4H-SiC (P63mc), Pd on Si's site, 4H polytype, charge 0, spin 1, on the hexagonal site of Si, about Cs symmetry, nucleus: C with 3 Si at 1.84 to 1.85 Å and 1 Pd at 2.10 Å, 2.1 Å from the atom with the most spin
functional: PBEsol on HSE06 geometries
remark: the ground state is unsure
¹³C isotropic hyperfine parameter a_iso: 21.2 MHz
b(¹³C) (where A∥ = a + 2b): 11.7 MHz
atomic spin population (Voronoi partitioning): 0.283 electrons

slab of Si(100)-(2×1) with each dimer atom capped by one H and 1.7 caps per nm² subsequently exchanged for Cl, recoil ejection of SiCl from the surface, kick along the outward normal to the group SiCl as a whole, which has 3 Si-Si bonds to the surface and whose Si lies 1.95 Å below the highest atom, 1.18 nm² cell at 0 K
functional: r2SCAN molecular dynamics
remark: not checked against measurements
est. post-escape outward K.E. of SiCl (recoil energy 10.16 eV): 0.26 eV
est. post-escape outward K.E. of SiCl (recoil energy 10.48 eV): 0.74 eV
est. post-escape outward K.E. of SiCl (recoil energy 11.41 eV): 2.92 eV

Al2O3 on InGaZn4O7 (both amorphous), O atom (bonded to 3 Al at 1.77 to 1.79 Å; 1.7 Å from the defect's centre; 3.7 Å into the amorphous Al2O3 from the interface) at an O vacancy with added H (charge +3; 3.7 Å into the amorphous Al2O3 from the interface) in a stack
functional: r2SCAN ΔSCF on HSE06 geometries
remark: atoms' shifts narrowly missed their lab check; one small model of the interface; includes a wider rearrangement of the stack; atoms move off their sites; the passivant doesn't stay bonded at the defect; a lower structure may be missing
oxygen 1s binding energy minus its average over the interior of the amorphous Al2O3 lacking the defect: 1.59 eV

sinoite (disilicon dinitride oxide), Sc incorporated on the Si sublattice (Sc(Si)), charge +1, spin 1, about C1 symmetry, nucleus: Si with 1 O at 1.61 Å and 3 N at 1.70 to 1.73 Å, 3.36 Å from the atom with the most spin
functional: PBEsol on HSE06 geometries
remark: the isotropic part lacks core polarization
isotropic part of the ²⁹Si hyperfine tensor: 8.53 MHz
silicon-29 dipolar hyperfine coupling constant (A∥ − A_iso)/2: 0.11 MHz

aluminum nitride, O-O pair (O(N)–O(N)), charge -2, C1 symmetry
functional: HSE06 at r2SCAN's lattice
minimum O-Al bond distance at the defect site: 1.722 Å
average distance to 2 neighbouring Al atoms from the defect O whose closest Al is further away: 1.767 Å

amorphous indium gallium oxide with an atomic In:Ga ratio of 1:1, O atom (bonded to 2 In and 1 Ga; 2.52 Å from the defect) at an O vacancy holding one H (charge -1; as H on metal; the missing O was bonded to 1 In and 2 Ga; nearest metals Ga at 1.6 Å, Ga at 1.6 Å, In at 2.3 Å, In at 3.4 Å and Ga at 3.6 Å)
functional: LAK on r2SCAN geometries
remark: such values missed their lab check; a learned potential made the glass; metals trap two of the electrons, and in HSE06 such forms are almost never as stable as charge +1
oxygen-17 quadrupolar coupling C_Q: 5.23 MHz

LaCl3(10-10), ligand transfer Cl* + Sn(acac)2 → acac* + SnCl(acac), which hands acac to a top La atom (originally bonded to 8 Cl), 1.96 nm² cell
functional: RPBE//r2SCAN+rVV10
remark: r2SCAN+rVV10 missed its lab check on barriers
activation barrier from an intermediate: 0.50 eV
transition-state energy relative to the separated reactants: 0.61 eV
reverse reaction barrier with the products still adsorbed: 1.00 eV

(CH3)3CNH2 adsorbed on Ir(111) precovered with 1.9 (Cp) per nm², 1.61 nm² cell
functional: optB88-vdW//rev-vdW-DF2
remark: the same calculation in rev-vdW-DF2 missed its lab check on clean surfaces; the layer has a lower arrangement that the search missed
E_ad (negative = bound): -1.42 eV